compound & system & method & remark & result \\
\hline
Pd(111) slab with a single H-for-Pd substitution at 4.5 Å depth & H at the side of the vacancy, vacancy formation included & BEEF-vdW on rescaled rev-vdW-DF2 geometries & the same calculation in rev-vdW-DF2 missed its lab check on pure metals & substitutional formation energy of H on the Pd site relative to ½ H2(g) and bulk Pd 1.04 eV \\
Nb substituted at the W position in non-crystalline W64B20N16 & site average & DFT (r2SCAN) & not checked against measurements; a learned potential made the glass & substitutional energy with respect to bulk niobium and bulk tungsten -0.58 eV \\
Cu(111) slab with a single Sc-for-Cu substitution at 4.1 Å depth & - & BEEF-vdW on rescaled rev-vdW-DF2 geometries & the same calculation in rev-vdW-DF2 missed its lab check on pure metals & Sc_Cu defect formation energy with chemical potentials from solid Sc and solid Cu -0.24 eV \\
Ni-terminated δ-Ni2Si(100) with Rh substituted for one Ni atom 4.4 Å below the surface & axes chosen so that b < a < c & BEEF-vdW on rescaled rev-vdW-DF2 geometries & the same calculation in rev-vdW-DF2 missed its lab check on pure metals; the clean slab may be magnetic & substitution energy of Rh for Ni relative to solid Rh and ferromagnetic bulk Ni -0.31 eV \\
Rh_Al point defect in the uppermost plane of the Al-terminated (110) facet of γ-TiAl & (hkl) based on the 4-atom cell & BEEF-vdW on rescaled rev-vdW-DF2 geometries & the same calculation in rev-vdW-DF2 missed its lab check on pure metals & Rh_Al defect formation energy with chemical potentials from solid Rh and solid Al -0.60 eV; segregation energy E_seg with respect to the same type of site at a depth of 5.5 Å (negative if this site is favoured) -0.05 eV \\
Ir in place of one Al atom in the top plane of the Al/Rh-terminated RhAl(110) surface & - & r2SCAN+rVV10 on rescaled rev-vdW-DF2 geometries & the same calculation in rev-vdW-DF2 missed its lab check on pure metals & Ir_Al defect formation energy with chemical potentials from solid Ir and solid Al 3.17 eV; segregation energy E_seg with respect to the same type of site at a depth of 4.3 Å (negative if this site is favoured) -0.80 eV \\
H_Si defect 4.5 Å beneath the Mo/Si-terminated tetragonal MoSi2(110) surface & H at the side of the vacancy, vacancy formation included & rev-vdW-DF2 & this method missed its lab check on pure metals & substitutional formation energy of H on the Si site relative to ½ H2(g) and bulk Si 2.27 eV \\
Mg_Ti defect 0.2 Å beneath the Si/Ti-terminated (0001) surface of Ti5Si3 & - & r2SCAN+rVV10 on rescaled rev-vdW-DF2 geometries & the same calculation in rev-vdW-DF2 missed its lab check on pure metals; the slab may have a lower magnetic state & Mg_Ti defect formation energy with chemical potentials from solid Mg and solid Ti 0.30 eV; segregation energy E_seg with respect to the same type of site at a depth of 5.1 Å (negative if this site is favoured) -1.17 eV \\
Zr_Ti defect 0.4 Å beneath the Si/Ti-terminated (210) surface of TiSi & b shortest, a longest axis (b < c < a) & RPBE on rescaled rev-vdW-DF2 geometries & the same calculation in rev-vdW-DF2 missed its lab check on pure metals & Zr_Ti defect formation energy with chemical potentials from solid Zr and solid Ti -0.15 eV; segregation energy E_seg with respect to the same type of site at a depth of 5.1 Å (negative if this site is favoured) -0.08 eV \\
La substituted at the Ta position in non-crystalline Ta4N & site average & PBEsol on r2SCAN geometries & not checked against measurements; a learned potential made the glass & substitutional energy with respect to bulk lanthanum and bulk tantalum 2.17 eV \\
Ru(10-11) slab with a single Ti-for-Ru substitution at 0.3 Å depth & - & RPBE on rescaled rev-vdW-DF2 geometries & the same calculation in rev-vdW-DF2 missed its lab check on pure metals & Ti_Ru defect formation energy with chemical potentials from solid Ti and solid Ru -1.18 eV; segregation energy E_seg with respect to the same type of site at a depth of 4.4 Å (negative if this site is favoured) -0.14 eV \\
Zr in place of one N atom 4.3 Å below the TiN(100) surface & Zr relaxes off the site & RPBE on rescaled rev-vdW-DF2 geometries & the same calculation in rev-vdW-DF2 missed its lab check on pure metals & E_f(Zr_N) with μ_Zr from bulk Zr and μ_N = E(NH3, g) − 3/2 E(H2) 10.18 eV \\